ordered Mg$_{0.5}$Zn$_{0.5}$CN$_{2}$ (space group C2/m)
functional: HSE06
theoretical direct gap E$_{g}$^dir: 4.41 eV
theoretical density: 3.25 g/cm3